When a B-for-Al substitution next to a Si-for-Al substitution in wurtzite AlN (charge 0, C1 symmetry) is calculated with PBEsol at r²SCAN's lattice, the mean B–N distance (defect B to 3 N neighbours) is 1.580 Å and the length of the shortest Si–N bond at the defect center is 1.697 Å. We ran r²SCAN+rVV10 on an N atom (bonded to 2 C and Si, and to Ta of the surface; one of 2 alike) of intact adsorbed SiH2(NEt2)2 on bare cubic TaN(100), distorted (coverage 0.65 per nm²) (remark: the thin slab distorts; the surface is metastable, as it has a lower form) and found that its shortest N–C bond is 1.49 Å, its maximum N–C bond length is 1.50 Å, its length of the N–Si bond is 1.84 Å, its N–Ta bond length to the surface is 2.49 Å and its height along the surface normal, measured from the adsorbate-free slab's topmost heavy atom is 1.8 Å.